Relaxed structures from a DFT study of interstitial O near the interface of Al2O3 on Al0.25Ga0.75N(0001)

They can include metastable forms and reference structures, such as a clean host or a free molecule. Learned potentials proposed many of the starting structures, and made any amorphous part.

A periodic cell (Al71Ga56H4N75O80, charge +2), relaxed in r2SCAN:
286
Lattice="11.4785 0 0 -0.4415 11.47 0 -0.3357 -0.4538 23.5157" pbc="T T T"
N 3.492 0.888 0.005
N 5.587 3.185 0.042
N 8.741 2.426 0.108
N 2.538 4.003 0.114
N 10.956 4.808 0.091
N 7.849 5.499 0.07
N 0.815 10.089 0.051
N 0.366 1.688 0.177
N 4.719 6.293 0.203
N 6.932 8.589 0.178
N 3.952 9.328 0.242
N 6.548 0.167 0.338
N 1.742 7.085 0.268
N 10.047 7.847 0.318
N 9.142 10.911 0.287
Al 5.162 1.474 0.689
Ga 2.186 2.184 0.704
Ga 10.494 3.022 0.712
Ga 7.357 3.724 0.662
Ga 2.573 10.624 0.74
Al 8.343 0.738 0.784
Ga 4.325 4.472 0.756
Ga 1.226 5.26 0.78
Ga 9.579 6.006 0.791
Ga 6.545 6.762 0.771
Al 3.489 7.574 0.83
Ga 0.36 8.355 0.834
Al 5.666 9.81 0.828
Ga 10.975 11.341 0.774
Ga 8.676 9.095 0.877
N 8.329 0.714 2.647
N 5.168 1.397 2.652
N 2.157 2.172 2.69
N 10.533 2.987 2.677
N 7.396 3.724 2.683
N 4.319 4.487 2.728
N 1.244 5.308 2.741
N 6.522 6.805 2.739
N 3.399 7.562 2.726
N 5.663 9.897 2.733
N 2.56 10.668 2.718
N 10.968 11.376 2.727
N 9.61 6.019 2.755
N 0.391 8.308 2.783
N 8.723 9.1 2.807
Al 6.572 0.213 3.012
Al 3.437 0.93 3.322
Ga 0.368 1.705 3.328
Ga 8.761 2.496 3.304
Ga 5.64 3.189 3.311
Ga 2.545 3.977 3.33
Ga 7.833 5.502 3.343
Ga 4.749 6.285 3.34
Ga 3.865 9.364 3.332
Ga 9.191 10.895 3.345
Ga 10.958 4.758 3.357
Al 1.679 7.046 3.356
Ga 10.068 7.809 3.366
Ga 6.955 8.585 3.389
Ga 0.813 10.112 3.377
O 7.037 0.376 4.798
N 3.312 0.9 5.254
N 0.284 1.724 5.299
N 8.823 2.528 5.284
N 5.627 3.193 5.286
N 2.531 3.977 5.293
N 10.928 4.726 5.324
N 7.803 5.525 5.305
N 4.784 6.31 5.308
N 1.634 7.023 5.26
N 10.013 7.837 5.325
N 3.767 9.326 5.299
N 0.822 10.107 5.331
N 9.225 10.823 5.32
N 6.976 8.55 5.357
N 6.015 0.014 5.604
Al 10.529 3.002 5.949
Ga 7.404 3.723 5.922
Ga 4.302 4.518 5.893
Ga 9.595 6.026 5.916
Al 6.527 6.772 5.908
Ga 3.378 7.525 5.926
Ga 0.326 8.316 5.934
Al 8.729 9.083 5.931
Al 2.523 10.616 5.938
Ga -0.042 -0.092 5.961
Ga 8.592 0.769 5.969
Ga 4.953 1.559 6.021
Ga 2.036 2.215 5.956
Ga 1.212 5.256 5.954
Ga 5.531 9.619 6.018
N 4.253 4.496 7.833
N 6.521 6.798 7.797
N 8.735 9.096 7.828
N 2.55 10.605 7.835
N -0.072 -0.052 7.918
N 8.268 0.705 7.858
N 5.104 1.469 7.935
N 2.029 2.229 7.929
N 10.479 2.904 7.856
N 7.421 3.691 7.872
N 1.235 5.221 7.925
N 9.603 6.008 7.859
N 3.408 7.612 7.872
N 0.331 8.311 7.882
N 5.558 9.83 7.938
Ga 4.74 6.298 8.429
Ga 6.47 0.189 8.491
Al 8.735 2.458 8.482
Ga 5.612 3.264 8.481
Al 2.555 3.969 8.494
Ga 10.893 4.721 8.519
Ga 7.833 5.517 8.477
Ga 1.655 7.044 8.522
Ga 10.049 7.784 8.515
Ga 6.971 8.582 8.478
Al 3.803 9.357 8.515
Ga 9.19 10.867 8.518
Ga 3.337 0.915 8.564
Al 0.308 1.69 8.561
Ga 0.786 10.085 8.553
N 4.751 6.277 10.342
N 6.441 0.203 10.449
N 8.761 2.454 10.358
N 5.592 3.276 10.399
N 2.64 3.977 10.398
N 7.801 5.532 10.421
N 6.924 8.691 10.399
N 3.826 9.408 10.393
N 3.34 0.886 10.512
N 0.285 1.681 10.501
N 10.86 4.694 10.483
N 1.675 7.027 10.485
N 10.045 7.757 10.456
N 0.827 10.042 10.508
N 9.196 10.884 10.452
Ga 7.396 3.714 10.937
Ga 1.221 5.199 10.904
Ga 5.103 1.514 11.045
Al 4.365 4.562 11.009
Ga 6.484 6.843 10.982
Ga 3.474 7.59 10.999
Ga 8.74 9.104 11.024
Al 5.57 9.906 11.004
Ga 8.255 0.675 11.071
Ga 2.062 2.234 11.096
Al 10.446 2.929 11.064
Al 2.526 10.592 11.141
Ga -0.074 -0.181 11.206
Ga 9.53 6.008 11.191
Ga 0.323 8.253 11.161
H 8.264 0.634 12.61
O 1.169 5 12.727
O 6.598 7.358 12.729
O 5.322 9.918 12.739
O 7.337 3.361 12.757
O 4.749 4.772 12.755
O 3.871 7.478 12.79
O 9.067 8.961 12.833
O 4.725 2.028 12.854
O 10.399 2.984 12.88
O 2.574 10.774 12.923
O 1.859 2.433 13.001
O 8.996 6.105 13.012
O 0.23 7.875 13.05
O -0.256 10.734 12.998
Al 5.689 3.388 13.639
Al 8.16 7.648 13.578
Al 0.503 3.585 13.688
Al 5.315 8.304 13.714
Al 8.757 2.86 13.769
Al 3.991 6.032 13.817
Al 0.843 6.381 13.797
Al 4.153 10.748 13.853
Al 3.309 2.175 14
Al 10.576 9.189 13.97
Al 1.139 11.155 14.197
O 8.695 1.271 14.6
O -0.358 5.343 14.595
O 2.41 6.173 14.666
O 5.555 0.407 14.82
O 4.148 3.551 14.841
Al 9.341 5.703 14.808
O 6.968 8.569 14.761
O 5.114 6.779 14.918
O 4.238 9.311 14.876
O 3.11 0.683 14.993
O 9.61 7.601 14.985
O 0.447 0.8 15.075
O 6.703 2.915 15.084
O 9.039 3.952 15.072
O 0.744 9.642 15.118
O 9.476 10.194 15.126
Al 10.172 0.447 15.262
Al 7.053 1.088 15.441
O 0.872 3.358 15.412
O 7.532 5.858 15.516
Al 8.001 9.555 15.856
Al 6.518 7.238 16.019
Al 7.503 4.146 16.186
Al -0.109 4.747 16.339
Al 4.524 0.763 16.359
Al 2.355 6.361 16.436
O 7.275 11.027 16.421
Al 0.554 1.936 16.56
Al 4.347 3.875 16.584
Al 4.033 9.039 16.568
O 2.519 8.109 16.745
O 10.303 1.297 16.779
O 9.751 5.698 16.818
Al 0.993 9.12 16.774
O 0.734 6.159 16.878
Al 9.655 7.48 16.911
O 6.154 1.358 17.041
O 7.992 8.173 16.985
O 3.814 2.277 17.119
O 5.93 4.439 17.213
O 5.315 7.952 17.223
O 3.268 5.122 17.297
O 10.809 8.788 17.299
O 3.961 10.673 17.303
O -0.205 3.42 17.557
O 8.485 3.716 17.676
Al 7.16 0.309 17.942
O 1.519 1.341 18.004
Al 9.607 2.399 17.956
O 1.58 9.821 18.357
Al 9.083 5.26 18.559
O 8.483 1.125 18.664
Al 3.251 2.234 18.791
O 9.731 7.12 18.866
Al 5.073 7.585 18.943
Al 5.892 4.557 19.028
Al 10.282 9.215 18.973
Al 1.524 -0.079 19.099
O 5.904 10.718 19.094
O 2.111 3.597 19.22
Al 2.93 5.228 19.241
O 8.686 10.028 19.219
Al 4.091 10.58 19.213
O -0.628 10.93 19.172
Al 0.284 3.362 19.335
O 4.654 5.923 19.31
O 3.753 8.74 19.27
O 1.696 6.567 19.351
O 3.404 0.536 19.477
O 10.557 2.069 19.484
O 4.796 3.197 19.514
O 10.646 4.845 19.513
Al 1.955 8.372 19.51
Al 9.852 0.397 19.551
O 7.521 5.139 19.567
Al -0.168 6.583 19.683
Al 7.107 9.608 19.714
O 6.505 8.011 19.801
O 0.133 8.437 19.938
O 1.584 -0.342 21.016
O 6.704 1.986 21.225
O 0.547 3.516 21.22
O 3.043 5.045 21.175
O 3.994 10.538 21.196
O 9.297 0.53 21.28
O 2.053 8.584 21.338
O 3.416 2.21 21.433
Al 5.217 2.861 21.369
O 8.929 3.78 21.45
O 5.795 4.674 21.428
Al 3.186 0.381 21.527
Al 7.588 5.053 21.485
O 10.84 6.301 21.455
O 7.231 9.677 21.492
O 8.025 6.84 21.603
O 4.83 7.558 21.598
O 10.034 9.187 21.601
Al 0.482 9.512 21.607
Al 8.345 2.05 21.723
Al 2.241 3.558 21.737
Al 10.595 4.477 21.672
Al 6.63 7.989 21.736
Al 4.471 5.814 21.84
Al 3.675 8.921 21.882
Al 9.638 7.457 22
Al 8.761 10.384 21.981
H 0.031 1.212 22.67
H 6.221 -0.318 22.824
H 1.371 6.656 22.762

A periodic cell (Al71Ga56H4N75O80, charge +2), relaxed in r2SCAN:
286
Lattice="11.4785 0 0 -0.4415 11.47 0 -0.3357 -0.4538 23.5157" pbc="T T T"
N 3.49 0.886 0.019
N 0.792 10.084 0.05
N 2.533 3.991 0.125
N 10.942 4.79 0.079
N 7.839 5.489 0.073
N 0.363 1.669 0.175
N 8.716 2.379 0.155
N 4.702 6.277 0.209
N 6.914 8.572 0.173
N 3.934 9.317 0.237
N 6.503 0.13 0.284
N 1.726 7.073 0.265
N 10.036 7.83 0.309
N 9.118 10.894 0.293
N 5.598 3.158 0.372
Ga 2.179 2.17 0.729
Ga 10.499 3.002 0.691
Ga 7.382 3.726 0.684
Ga 2.553 10.611 0.745
Al 8.257 0.656 0.806
Al 5.157 1.393 0.781
Ga 4.292 4.483 0.812
Ga 1.209 5.251 0.785
Ga 9.576 5.996 0.794
Ga 6.529 6.755 0.78
Al 3.472 7.569 0.833
Ga 0.346 8.347 0.836
Al 5.65 9.804 0.843
Ga 10.948 11.329 0.789
Ga 8.661 9.071 0.878
N 8.203 0.591 2.671
N 5.156 1.363 2.718
N 2.138 2.163 2.708
N 10.526 2.973 2.66
N 7.398 3.72 2.712
N 1.229 5.3 2.744
N 6.51 6.782 2.736
N 3.385 7.55 2.723
N 5.637 9.859 2.729
N 2.535 10.663 2.713
N 10.931 11.372 2.74
N 4.299 4.487 2.775
N 9.605 6 2.759
N 0.382 8.304 2.781
N 8.713 9.06 2.796
Ga 8.74 2.391 3.09
Al 6.483 0.136 3.325
Al 3.418 0.916 3.349
Ga 5.628 3.175 3.315
Ga 3.846 9.353 3.336
Ga 0.348 1.693 3.35
Ga 2.521 3.972 3.351
Ga 10.948 4.748 3.37
Ga 7.832 5.513 3.359
Ga 4.737 6.29 3.362
Al 1.672 7.045 3.362
Ga 10.066 7.796 3.372
Ga 6.94 8.569 3.392
Ga 0.793 10.111 3.388
Ga 9.155 10.855 3.358
N 8.698 1.984 4.954
N 6.451 0.114 5.225
N 3.397 0.899 5.264
N 0.29 1.74 5.321
N 5.646 3.218 5.289
N 2.529 3.977 5.305
N 10.985 4.765 5.337
N 7.8 5.614 5.317
N 4.785 6.319 5.321
N 1.668 7.061 5.261
N 10.039 7.823 5.326
N 6.975 8.578 5.347
N 3.806 9.38 5.29
N 0.809 10.142 5.337
N 9.188 10.76 5.32
O 8.917 3.028 5.807
Ga 5.171 1.419 5.914
Ga 4.285 4.517 5.9
Ga 9.623 6.034 5.939
Al 6.503 6.859 5.919
Ga 3.414 7.589 5.924
Ga 0.343 8.34 5.937
Al 8.735 9.037 5.933
Ga 5.58 9.828 5.925
Al 2.534 10.632 5.931
Ga 11.373 -0.079 5.969
Ga 8.206 0.424 5.953
Ga 2.112 2.187 5.962
Ga 1.261 5.309 5.965
Al 10.733 3.088 6.085
Ga 7.211 3.976 6.062
N 4.264 4.505 7.837
N 6.53 6.825 7.802
N 8.75 9.105 7.827
N 2.564 10.613 7.827
N -0.061 -0.037 7.922
N 8.288 0.719 7.854
N 5.163 1.454 7.857
N 2.066 2.233 7.932
N 10.561 2.939 7.934
N 7.401 3.747 7.939
N 1.261 5.248 7.935
N 9.618 6.019 7.877
N 3.433 7.634 7.87
N 0.347 8.325 7.883
N 5.581 9.884 7.866
Al 8.762 2.474 8.438
Ga 4.753 6.312 8.428
Ga 6.497 0.201 8.518
Ga 3.398 0.921 8.524
Ga 5.592 3.238 8.487
Al 2.569 3.981 8.497
Ga 7.843 5.576 8.523
Ga 1.683 7.074 8.525
Ga 10.062 7.81 8.522
Ga 6.96 8.635 8.46
Al 3.852 9.386 8.484
Ga 0.805 10.101 8.545
Ga 9.202 10.888 8.516
Al 0.356 1.683 8.59
Ga 10.927 4.767 8.566
N 8.782 2.476 10.326
N 4.767 6.289 10.339
N 5.6 3.275 10.4
N 2.655 3.987 10.4
N 7.816 5.555 10.448
N 6.937 8.706 10.386
N 3.856 9.422 10.372
N 6.467 0.213 10.468
N 3.372 0.896 10.486
N 0.311 1.682 10.517
N 10.884 4.718 10.512
N 1.695 7.043 10.489
N 10.063 7.774 10.461
N 0.846 10.054 10.502
N 9.213 10.893 10.451
Ga 7.412 3.722 10.919
Ga 1.249 5.216 10.915
Ga 5.125 1.514 11.046
Al 10.463 2.938 11.05
Al 4.383 4.575 11.001
Ga 6.495 6.875 10.983
Ga 3.495 7.61 10.989
Ga 8.744 9.116 11.019
Al 5.593 9.915 11.004
Ga 8.285 0.7 11.064
Ga 2.092 2.235 11.086
Al 2.55 10.602 11.114
Ga -0.061 -0.18 11.205
Ga 9.548 6.031 11.202
Ga 0.341 8.27 11.159
H 8.325 0.708 12.599
O 7.352 3.369 12.745
O 4.765 4.783 12.745
O 1.194 5.002 12.738
O 6.591 7.354 12.74
O 5.326 9.916 12.737
O 3.868 7.479 12.788
O 9.062 8.963 12.834
O 4.742 2.026 12.852
O 10.416 2.986 12.87
O 2.577 10.776 12.9
O 1.873 2.429 12.996
O 9.008 6.123 13.014
O 0.236 7.881 13.049
O -0.255 10.725 12.999
Al 5.702 3.398 13.614
Al 8.147 7.652 13.574
Al 8.775 2.854 13.745
Al 0.521 3.577 13.674
Al 5.312 8.303 13.708
Al 3.993 6.031 13.813
Al 0.854 6.389 13.793
Al 4.15 10.747 13.837
Al 3.324 2.171 13.985
Al 10.569 9.183 13.966
Al 1.141 11.149 14.184
O 8.701 1.284 14.617
O -0.348 5.362 14.6
O 2.412 6.184 14.673
O 5.567 0.397 14.81
O 4.14 3.569 14.807
Al 9.353 5.717 14.787
O 6.962 8.576 14.765
O 5.103 6.78 14.927
O 4.226 9.313 14.868
O 3.121 0.668 14.968
O 9.047 3.96 15.047
O 9.624 7.613 14.99
O 0.445 0.799 15.07
O 6.696 2.919 15.072
O 0.751 9.648 15.127
O 9.475 10.193 15.131
Al 10.169 0.442 15.261
Al 7.057 1.097 15.432
O 0.859 3.357 15.408
O 7.548 5.877 15.486
Al 7.998 9.555 15.857
Al 6.513 7.239 16.008
Al 7.52 4.159 16.139
Al 4.533 0.746 16.327
Al -0.114 4.746 16.333
Al 2.35 6.36 16.437
O 7.276 11.03 16.422
Al 0.534 1.934 16.541
Al 4.346 3.88 16.541
Al 4.025 9.036 16.556
O 10.301 1.279 16.791
O 9.749 5.699 16.82
O 2.511 8.107 16.762
Al 0.99 9.129 16.782
O 0.738 6.138 16.907
Al 9.655 7.485 16.902
O 6.145 1.358 17.035
O 3.796 2.27 17.04
O 7.991 8.172 16.987
O 5.932 4.485 17.132
O 5.314 7.964 17.221
O 3.265 5.108 17.289
O 10.809 8.788 17.313
O 3.948 10.673 17.298
O -0.216 3.413 17.554
O 8.472 3.717 17.657
Al 7.152 0.308 17.934
O 1.519 1.322 17.986
Al 9.596 2.397 17.952
O 1.576 9.827 18.372
Al 9.076 5.261 18.547
O 8.461 1.138 18.675
Al 3.13 2.189 18.652
Al 5.896 4.613 18.915
O 9.722 7.113 18.874
Al 5.063 7.599 18.936
Al 10.266 9.207 18.985
Al 1.508 -0.089 19.124
O 5.891 10.724 19.094
O 2.098 3.578 19.195
Al 2.929 5.213 19.22
O 8.67 10.035 19.21
Al 4.073 10.585 19.205
O -0.64 10.926 19.204
Al 0.267 3.363 19.336
O 4.655 5.929 19.282
O 3.744 8.742 19.275
O 4.799 3.232 19.359
O 1.694 6.555 19.362
O 3.397 0.569 19.476
O 10.554 2.059 19.481
O 10.623 4.83 19.521
Al 1.948 8.364 19.514
Al 9.83 0.397 19.558
O 7.499 5.128 19.554
Al -0.174 6.575 19.684
Al 7.093 9.608 19.712
O 6.495 8.008 19.8
O 0.126 8.429 19.94
O 1.594 -0.327 21.03
Al 5.191 2.879 21.07
O 3.05 5.022 21.15
O 0.557 3.514 21.217
O 3.983 10.536 21.186
O 9.255 0.525 21.286
O 6.631 1.976 21.304
O 2.043 8.588 21.338
O 5.761 4.617 21.446
Al 3.208 0.39 21.548
O 3.505 2.241 21.468
O 8.897 3.744 21.456
Al 7.562 5.026 21.482
O 10.823 6.285 21.451
O 7.219 9.663 21.489
O 8.003 6.812 21.6
O 4.815 7.535 21.593
O 10.014 9.178 21.591
Al 0.473 9.514 21.613
Al 10.579 4.459 21.663
Al 6.615 7.977 21.736
Al 8.297 2.023 21.764
Al 2.251 3.554 21.755
Al 4.457 5.792 21.854
Al 3.667 8.915 21.881
Al 9.62 7.442 21.994
Al 8.742 10.374 21.99
H 0.045 1.182 22.669
H 6.137 -0.333 22.774
H 1.35 6.646 22.759

A periodic cell (Al71Ga56H4N75O80, charge +2, net moment 2 μB), relaxed in r2SCAN:
286
Lattice="11.4785 0 0 -0.4415 11.47 0 -0.3357 -0.4538 23.5157" pbc="T T T"
N 3.483 0.89 0.016
N 8.715 2.408 0.128
N 5.554 3.177 0.052
N 2.529 4 0.126
N 10.939 4.794 0.103
N 0.8 10.097 0.057
N 0.345 1.691 0.209
N 4.713 6.287 0.2
N 6.921 8.617 0.173
N 6.529 0.176 0.327
Ga 7.334 3.776 0.335
N 1.734 7.078 0.271
N 10.044 7.861 0.306
N 3.944 9.329 0.251
N 9.114 10.933 0.322
Al 5.159 1.457 0.718
Ga 2.179 2.18 0.712
Ga 10.463 3.016 0.727
Ga 6.531 6.793 0.738
Ga 2.561 10.62 0.743
Ga 4.318 4.469 0.763
Ga 1.213 5.254 0.785
Ga 9.577 6.022 0.757
Al 3.484 7.572 0.833
Ga 0.36 8.357 0.829
Al 5.655 9.843 0.847
Ga 10.958 11.337 0.793
Al 8.278 0.718 0.857
Ga 8.668 9.098 0.876
N 7.49 4.213 2.318
N 5.12 1.337 2.681
N 2.153 2.162 2.704
N 10.512 2.955 2.724
N 4.309 4.479 2.743
N 9.661 6.057 2.735
N 6.487 6.883 2.715
N 3.394 7.542 2.729
N 5.637 9.907 2.742
N 2.536 10.641 2.714
N 10.95 11.362 2.749
N 8.254 0.595 2.768
N 1.22 5.295 2.752
N 0.41 8.308 2.779
N 8.726 9.061 2.804
N 7.313 3.261 3.14
Al 6.481 0.168 3.347
Al 3.398 0.881 3.341
Ga 2.512 3.978 3.345
Ga 3.854 9.348 3.341
Ga 0.396 1.673 3.356
Ga 8.914 2.232 3.417
Ga 5.377 3.068 3.448
Ga 10.941 4.753 3.383
Ga 7.898 5.816 3.382
Ga 4.747 6.284 3.358
Al 1.68 7.036 3.369
Ga 10.114 7.834 3.376
Ga 6.932 8.64 3.403
Ga 0.81 10.1 3.396
Ga 9.194 10.82 3.387
N 6.518 0.185 5.25
N 3.388 0.876 5.261
N 0.297 1.704 5.315
N 2.521 3.963 5.299
N 10.899 4.681 5.341
N 7.808 5.541 5.287
N 4.789 6.302 5.314
N 1.654 7.02 5.27
N 10.033 7.823 5.328
N 3.831 9.376 5.296
N 0.816 10.111 5.343
N 9.173 10.822 5.346
O 8.849 2.419 5.378
N 5.581 3.183 5.356
N 6.985 8.56 5.354
Ga 7.324 3.784 5.92
Ga 4.268 4.521 5.936
Ga 9.616 6.022 5.947
Al 6.508 6.814 5.926
Ga 3.415 7.572 5.925
Al 8.736 9.058 5.946
Ga 5.611 9.844 5.932
Al 2.537 10.611 5.941
Ga -0.083 -0.103 5.984
Ga 8.253 0.534 6.005
Ga 5.14 1.382 5.966
Ga 2.093 2.177 5.966
Al 10.558 2.952 5.999
Ga 1.21 5.249 5.965
Ga 0.347 8.313 5.952
N 7.443 3.682 7.835
N 6.532 6.794 7.799
N 8.751 9.087 7.832
N 2.561 10.594 7.834
N -0.061 -0.063 7.93
N 8.282 0.692 7.903
N 5.151 1.423 7.888
N 2.051 2.216 7.932
N 10.492 2.89 7.869
N 4.259 4.49 7.856
N 1.242 5.213 7.929
N 9.613 6.001 7.87
N 3.428 7.613 7.87
N 0.344 8.302 7.892
N 5.582 9.864 7.869
Ga 4.753 6.297 8.437
Ga 6.488 0.172 8.546
Ga 3.379 0.904 8.544
Al 8.747 2.437 8.484
Ga 5.617 3.222 8.457
Al 2.561 3.958 8.505
Ga 10.905 4.716 8.534
Ga 7.838 5.518 8.487
Ga 1.676 7.043 8.525
Ga 10.058 7.784 8.53
Ga 6.962 8.607 8.462
Al 3.849 9.365 8.489
Ga 9.205 10.861 8.536
Al 0.33 1.671 8.572
Ga 0.807 10.078 8.559
N 4.767 6.273 10.344
N 8.774 2.457 10.353
N 5.607 3.262 10.379
N 2.651 3.969 10.402
N 7.81 5.524 10.421
N 6.936 8.686 10.384
N 3.853 9.405 10.378
N 6.46 0.195 10.487
N 3.361 0.881 10.499
N 0.299 1.672 10.505
N 10.875 4.687 10.489
N 1.692 7.021 10.487
N 10.059 7.749 10.464
N 0.846 10.035 10.513
N 9.211 10.873 10.465
Ga 7.405 3.706 10.937
Ga 1.237 5.194 10.909
Al 4.383 4.555 10.998
Ga 6.5 6.852 10.98
Ga 3.492 7.59 10.995
Ga 8.743 9.095 11.024
Al 5.593 9.893 11.011
Ga 8.279 0.675 11.092
Ga 5.119 1.507 11.051
Ga 2.079 2.222 11.093
Al 10.456 2.921 11.065
Al 2.55 10.587 11.132
Ga -0.062 -0.193 11.21
Ga 9.539 6.001 11.193
Ga 0.338 8.248 11.164
H 8.321 0.683 12.622
O 4.758 4.766 12.746
O 1.175 4.991 12.731
O 6.602 7.334 12.738
O 5.337 9.895 12.743
O 7.343 3.355 12.758
O 3.874 7.466 12.79
O 9.069 8.951 12.836
O 4.73 2.029 12.854
O 10.407 2.975 12.881
O 2.59 10.775 12.918
O 1.864 2.422 12.999
O 9.006 6.098 13.012
O -0.247 10.724 13.002
O 0.237 7.871 13.053
Al 5.694 3.39 13.632
Al 8.159 7.637 13.576
Al 0.51 3.573 13.687
Al 5.322 8.281 13.713
Al 8.765 2.844 13.764
Al 3.994 6.017 13.816
Al 0.847 6.375 13.796
Al 4.167 10.728 13.843
Al 3.314 2.173 13.997
Al 10.575 9.183 13.969
Al 1.143 11.154 14.198
O 8.695 1.276 14.634
O -0.352 5.339 14.598
O 2.411 6.167 14.667
O 5.551 0.398 14.816
O 4.14 3.561 14.832
Al 9.345 5.695 14.801
O 6.966 8.558 14.765
O 5.107 6.763 14.929
O 4.24 9.298 14.872
O 3.101 0.689 14.997
O 9.616 7.594 14.986
O 0.441 0.796 15.077
O 6.69 2.914 15.086
O 9.037 3.945 15.065
O 0.752 9.643 15.123
O 9.474 10.186 15.132
Al 10.168 0.438 15.277
Al 7.047 1.087 15.44
O 0.872 3.351 15.415
O 7.537 5.854 15.515
Al 7.995 9.548 15.857
Al 6.515 7.228 16.018
Al 7.504 4.142 16.176
Al 4.517 0.756 16.35
Al -0.104 4.741 16.337
Al 2.358 6.357 16.433
O 7.267 11.019 16.426
Al 0.552 1.929 16.559
Al 4.347 3.875 16.574
Al 4.032 9.033 16.561
O 10.311 1.274 16.804
O 9.756 5.693 16.816
O 2.52 8.104 16.751
Al 0.998 9.118 16.776
O 0.742 6.144 16.891
Al 9.658 7.478 16.9
O 6.145 1.355 17.038
O 7.994 8.167 16.987
O 3.808 2.276 17.105
O 5.928 4.443 17.205
O 5.314 7.952 17.225
O 3.269 5.118 17.302
O 10.815 8.781 17.298
O 3.953 10.667 17.3
O -0.212 3.414 17.558
O 8.482 3.712 17.672
Al 7.154 0.311 17.939
O 1.523 1.343 18.009
Al 9.604 2.395 17.956
O 1.576 9.817 18.366
Al 9.088 5.261 18.541
O 8.473 1.127 18.673
Al 3.216 2.224 18.762
O 9.734 7.116 18.863
Al 5.063 7.592 18.941
Al 5.883 4.565 19.012
Al 10.279 9.213 18.965
Al 1.522 -0.082 19.105
O 5.895 10.73 19.097
O 2.099 3.598 19.216
Al 2.921 5.226 19.236
O 8.684 10.031 19.207
Al 4.083 10.58 19.209
O -0.627 10.927 19.17
Al 0.276 3.361 19.336
O 4.646 5.929 19.313
O 3.744 8.741 19.28
O 1.689 6.569 19.364
Al 9.85 0.389 19.543
O 3.398 0.536 19.476
O 10.55 2.066 19.489
O 4.786 3.197 19.491
O 10.639 4.841 19.518
O 7.517 5.156 19.542
Al 1.947 8.373 19.522
Al -0.173 6.581 19.686
Al 7.104 9.624 19.712
O 6.485 8.034 19.805
O 0.119 8.439 19.952
O 1.578 -0.332 21.022
O 0.541 3.514 21.228
O 3.038 5.038 21.176
O 3.986 10.542 21.202
O 9.306 0.532 21.282
O 6.706 2.02 21.254
Al 5.194 2.862 21.308
O 2.043 8.593 21.348
O 3.409 2.211 21.43
O 8.919 3.779 21.446
O 5.791 4.673 21.404
Al 7.592 5.101 21.429
Al 3.182 0.383 21.534
O 10.828 6.298 21.46
O 7.224 9.705 21.49
O 8.03 6.893 21.554
O 4.824 7.559 21.606
O 10.026 9.217 21.617
Al 0.471 9.526 21.612
Al 8.358 2.036 21.701
Al 2.234 3.555 21.746
Al 10.586 4.474 21.669
Al 6.622 8.018 21.731
Al 4.467 5.813 21.83
Al 3.668 8.925 21.89
Al 9.638 7.48 21.986
Al 8.746 10.402 22.011
H 0.006 1.217 22.701
H 6.22 -0.294 22.814
H 1.365 6.646 22.765
N 7.519 5.122 23.472
